compound, space group, case, method, remark, result
ordered Mg0.75Zn0.25O, I4/mmm, -, AFQMC on cohesion (with the RPA's size correction), -, auxiliary-field QMC cohesive energy E_coh 4.81 eV per atom; correlation share of E_coh 33 %
Na8ZnMn2O3F8, Cm, -, r2SCAN+U, -, maximum magnetic moment on an individual atom 4.24 Bohr magnetons; magnetisation μ0M 0.00 T; E(lowest non-FM order) − E(FM) -47 meV per magnetic atom
Nb6C, P4/mmm, -, DFT (r2SCAN), -, density ρ 8.25 g/cm3; energy above the convex hull of competing phases 84 meV/atom; cohesive energy per atom 6.77 eV per atom; density of states at the Fermi level 0.78 per eV per atom
Na2CrTcO6, P21/c, -, r2SCAN+U, -, maximum magnetic moment on an individual atom 2.08 Bohr magnetons; magnetisation μ0M 0.00 T; E(lowest non-FM order) − E(FM) -145 meV per magnetic atom
CrTi2N3, Immm, -, DFT (r2SCAN), the magnetic order is undecided, net spin moment 0.33 μB/atom
Cu3PSe2S2, Pmn21, -, r2SCAN+rVV10, -, average volume per atom 18.4 Å³ per atom
ordered Hf0.5Zr0.5Se, Pmmn, -, r2SCAN+rVV10, -, density ρ 8.96 g/cm3; energy above the convex hull of competing phases 280 meV/atom; cohesive energy per atom 5.72 eV per atom; density of states at the Fermi level 0.17 per eV per atom
BaNiTiO4, P1, -, r2SCAN+U, -, calculated bandgap energy 1.66 eV
CrPoI, P-3m1, -, r2SCAN+rVV10, -, bulk modulus B 27 GPa
Ca3Ti2VN6, P21/m, -, DFT (r2SCAN), -, bulk modulus B 134 GPa
B4O5S, P1, -, r2SCAN+rVV10, -, E_f -2.16 eV per atom
YCo2Cu3, Pmma, -, DFT (r2SCAN), -, modulus of rigidity 52 GPa; Young's modulus (Y) 137 GPa
Ag2Cd, Cmcm, no spin, DFT (r2SCAN), -, average volume per atom 18.2 Å³ per atom
Mn3Ga2Si4, Cmcm, -, DFT-PBEsol, -, E_f -0.37 eV per atom
LuMnCoSi2, P4/nmm, (104) surface, DFT-PBEsol, -, surface energy 2.17 J/m2
MgCdZn2O4, I-42m, (102) surface, DFT (r2SCAN), -, surface energy 1.14 J/m2
Sr2FeSi2O7, P-421m, -, r2SCAN+U, -, reaction energy for O2 evolution 6.00 eV per molecule; first-stage gravimetric O2 release capacity 4.0 %
Sn2GeO6, P212121, -, r2SCAN+rVV10, -, density ρ 6.85 g/cm3; energy above the convex hull of competing phases 18 meV/atom; cohesive energy per atom 5.04 eV per atom
Hf2VAu, P4/nmm, -, DFT (r2SCAN), -, E_f -0.32 eV per atom
Pd6AuHg9Te2, P-4m2, -, r2SCAN+rVV10, -, average volume per atom 21.8 Å³ per atom
TeSeO, P-1, -, r2SCAN+rVV10, -, E_f -0.55 eV per atom
ScIn5S4, P2/m, no spin, r2SCAN+rVV10, -, density ρ 5.00 g/cm3; cohesive energy per atom 3.85 eV per atom; density of states at the Fermi level 0.112 per eV per atom
WCo6Si, P-6m2, -, DFT (r2SCAN), -, E_f 0.05 eV per atom
CaV4O9, P4/n, -, r2SCAN+U, the magnetic order is undecided, maximum magnetic moment on an individual atom 0.70 Bohr magnetons; magnetisation μ0M 0.00 T; E(lowest non-FM order) − E(FM) -3 meV per magnetic atom